Calculated properties

| crystal | method | remark | result |
|---|---|---|---|
| film of chalcopyrite magnesium germanium arsenide (110) on tetragonal silver aluminum selenide (110), coincidence cell 2 | r²SCAN+rVV10 with dielectric-dependent hybrid r²SCAN band edges | this method missed its lab check | valence band offset of the film with respect to the substrate 0.89 eV; conduction band offset of the film with respect to the substrate -0.21 eV |
| film of trigonal germanium dioxide (10-10) on γ-Bi2MoO6(120) | r²SCAN+rVV10 with HSE06 band edges | - | valence band offset of the film with respect to the substrate -1.02 eV; conduction band offset of the film with respect to the substrate 1.37 eV |
| film of cubic strontium selenide (100) on zinc-blende aluminum antimonide (100) | r²SCAN+rVV10 with HSE06 band edges | - | valence band offset of the film with respect to the substrate -1.79 eV; conduction band offset of the film with respect to the substrate -0.40 eV |
| film of chalcopyrite silver gallium telluride (110) on tetragonal cadmium tin arsenide (110) | hybrid DFT (HSE06) | not checked against measurements | valence band offset of the film with respect to the substrate 0.01 eV; conduction band offset of the film with respect to the substrate 0.89 eV |
| I-4 Cu2ZnGeTe4(100) on I-42d AgAlSe2(101) | r²SCAN+rVV10 with HSE06 band edges | - | valence band offset of the film with respect to the substrate 1.15 eV; conduction band offset of the film with respect to the substrate -0.78 eV |
| I-42d MgGeP2(100) on Cm AlGa3N4(010) [wurtzite (11-20)] | r²SCAN+rVV10 with HSE06 band edges | - | valence band offset of the film with respect to the substrate 2.26 eV; conduction band offset of the film with respect to the substrate 0.62 eV |
| film of monoclinic bismuth oxide (10-1) on tetragonal strontium orthotitanate (001) | r²SCAN+rVV10 with HSE06 band edges | - | valence band offset of the film with respect to the substrate 0.85 eV |
| film of orthorhombic silver metasilicate (010) on orthorhombic Cs2P3(001) | r²SCAN+rVV10 with HSE06 band edges | - | valence band offset of the film with respect to the substrate -1.79 eV; conduction band offset of the film with respect to the substrate -1.15 eV |